Simulation summary

rhombohedral Mn3Sb(PO4)6 (R3) was studied in r2SCAN+U, where its energy of formation equals -2.12 eV per atom.